{"compound": "CoPt₂", "space_group": "P6̄2m", "system": "(101̄0) slab, slab thickness = 6.3 Å", "method": "HSE", "D(E) averaged from about 0.2 eV below to about 0.2 eV above E_F [states/eV per atom]": 0.391, "DOS spin polarization near E_F [%]": -38.00, "largest local magnetic moment (spin contribution) [μ_B]": 2.498}